Q: What does DFT-r2SCAN give for tetragonal PbTiO3 with a 180° domain wall parallel to (100) (under +1% biaxial strain in the plane normal to the polar axis) (remark: not checked against measurements)?
A: The domain-wall energy is 277.1 mJ/m², the E_a for one-step motion of the whole domain wall, per unit area is 291.0 mJ/m² and the polarisation difference between the two domains separated by the wall is 217.9 μC/cm².

Task: estimate the r²SCAN+rVV10 result for the 180° DW on (21-30) in wurtzite-type ZnO (IDB* model, kink interval 2½ cells, step mechanism: kink motion, biaxial strain (in the plane perpendicular to the polarization axis): -1%) (remark: not checked against measurements).
Answer: domain-wall energy 224 mJ/m², E_a for one-step motion of the whole domain wall, per unit area 102.2 mJ/m², critical field for barrierless motion of the entire domain wall at 0 K 19 MV/cm and polarisation difference between the two domains separated by the wall 179.4 μC/cm²